{"compound": "clean Si(001)-2×1, strained by −3.0% in its plane", "system": "reaction C (second layer) + Si (top layer) → C (top layer) + Si (second layer) (direct exchange between the top two layers; the two bonded atoms swap places directly, with no adatom or vacancy to help), 2.22 nm² cell", "method": "RPBE//r2SCAN+rVV10", "remark": "not checked against measurements; a bare dimer is flat rather than buckled in some state", "reaction energy (ΔE_rxn) [eV]": -0.01, "reaction energy for forming the product at the most favourable site found [eV]": -0.19}
{"compound": "gas-phase reaction Zr(NMe2)3(acac) → Zr(NMe2)3 + acac", "system": "acac: acetylacetonato", "method": "a collision-limit estimate on PBE0-D3(BJ)", "remark": "not checked against measurements", "log10 of the upper limit to the high-pressure-limit rate constant (s⁻¹) at 200 °C": -32.8, "log10 of the upper limit to the high-pressure-limit rate constant (s⁻¹) at 300 °C": -23.5, "log10 of the upper limit to the high-pressure-limit rate constant (s⁻¹) at 400 °C": -16.9}
{"compound": "clean tungsten (110) surface", "system": "Mo(CO)6 adsorbed on a full inhibitor layer of benzenethiol (bound by PhSH → C6H5* + S* + ½ H2; 2.0 per nm²), less one molecule per cell,, 1.48 nm² cell", "method": "r2SCAN+rVV10", "minimum interatomic distance between O of the adsorbed molecule and W of the substrate surface [angstrom]": 2.24, "height of the precursor Mo atom above the topmost heavy atom of the undisturbed layer [angstrom]": 3.0, "net Bader charge of the adsorbed molecule [e]": -0.17}
{"compound": "Cl* on Si-terminated CoSi₂(111) with SiCl* preadsorbed at a coverage of 5.4 nm⁻²", "system": "1.12 nm² cell", "method": "r2SCAN+rVV10//rev-vdW-DF2", "remark": "the same calculation in rev-vdW-DF2 missed its lab check on clean surfaces", "chemisorption or physisorption energy (negative if bound) [eV]": -3.20, "ΔE_ads relative to the clean surface (positive = weaker adsorption) [eV]": 0.17}